HSE06+D3 run on GaBNP (#12), ultrathin sheet, 5 layers finished: theoretical smallest valence-to-conduction band gap at the same k-point = 2.958 eV
BLYP run on famatinite-type Cu₃AsSe₄, Ta dopant on a Cu site (site 2 of 2), 1 in 15 finished: mean density of states in a window of roughly ±0.4 eV centred on E_F = 0.391 states/eV per atom
DFT (PBEsol) run on TiSbSe₄, ultrathin sheet finished: work function φ = 5.5 eV
r²SCAN+rVV10 run on Ti₂MnTe₆ (#12), ultrathin sheet, 1 layer finished: theoretical E_gap = 0.0 eV
HSE06 hybrid DFT run on Ca₅Bi₃O (#69), Ge dopant on a Bi site (9-fold site), 1 in 12 finished: mean density of states in a window of roughly ±0.4 eV centred on E_F = 0.100 states/eV per atom
rMS-RPBEl run on TaNbWMo (F-43m), (110) surface, 4.5 Å film finished: mean density of states in a window of roughly ±0.2 eV centred on E_F = 1.364 states/eV per atom
DFT (PBEsol) run on macedonite (PbTiO₃), Ag dopant on a Ti site, 1 in 8 finished: substitution energy E_sub = 11.1 eV
DFT (PBEsol) run on Ti₅TaAl₂C₄ (#164), neutral vacancy on the C sublattice (next to 6 Ti), 48-atom cell, from the pure elements finished: defect formation enthalpy ΔH_f = 2.5 eV
DFT (PBEsol) run on La₂NiAl₄Ge₂(1 0 1) slab (#139), 4.1 Å film finished: work function φ = 3.4 eV
PBEsol+SOC run on MoO₂, (111)-oriented film, about 8 Å thick, with Se for the outermost O finished: work function φ = 4.9 eV
HSE06 hybrid DFT run on ordered Ga₀.₂₅Al₀.₇₅Sb₀.₂₅P₀.₂₅As₀.₅ (#38) finished: crystal density = 3.960 g/cm3, mean nearest-neighbour distance = 2.444 Å, unit cell dimension a = 4.065 Å, b = 8.142 Å, unit-cell edge length c = 11.48 Å, mean P–neighbor distance (4 nearest neighbors) = 2.429 Å
HSE06 hybrid DFT run on Nb₈Au (#139) finished: mean density of states in a window of roughly ±0.2 eV centred on E_F = 0.706 states/eV per atom
r2SCAN meta-GGA run on NaFeO₆I(112̄0) slab (#149), 5.0 Å film finished: mean nearest-neighbour distance = 1.834 Å, film thickness measured between the outermost atomic centers = 4.496 Å, minimum nearest-neighbour distance = 1.633 Å
HSE06 hybrid DFT run on Mg₄Pt₅Al (#123), neutral Mg on the Pt site (site 1 of 3), 40-atom cell finished: mean density of states in a window of roughly ±0.4 eV centred on E_F = 0.203 states/eV per atom
DFT (PBEsol) run on MgRuIrSn(1 1 0) slab (#216), 4.4 Å film finished: surface formation energy = 1.7 J/m²
DFT-LDA run on Na₂ThF₆ (#162), neutral vacancy on the Na sublattice, 27-atom cell, from the pure elements (remark: doubtful: it includes the strain energy of another functional's geometry) finished: defect formation enthalpy ΔH_f = 7.3 eV